Calculated properties

When a neutral Al-on-Hf antisite (Al_Hf) in Hf2IrAl8 [No. 123] (33-atom simulation cell) is calculated with r2SCAN meta-GGA, the mean outward shift of the defect site's first shell of neighbours is -0.044 Å and the largest shift of a host atom is 0.068 Å. We ran r2SCAN meta-GGA on a neutral Pb vacancy defect (Vac_Pb) (site 2 of 8) in ordered PbS0.625Se0.375 [No. 25] (32-atom simulation cell) and found that its mean outward shift of the defect site's first shell of neighbours is 0.088 Å and its largest shift of a host atom is 0.153 Å. We ran r2SCAN meta-GGA on a neutral Au vacancy defect (Vac_Au) (11-fold site) in Au7Ag2In2 [No. 12] (33-atom simulation cell) and found that its mean outward shift of the defect site's first shell of neighbours is -0.168 Å and its largest shift of a host atom is 0.888 Å. When a neutral Ti-on-P antisite in Ti5P3 [P63/mcm] (32-atom cell) is calculated with r2SCAN meta-GGA, the mean outward shift of the defect site's first shell of neighbours is 0.007 Å and the largest shift of a host atom is 0.249 Å.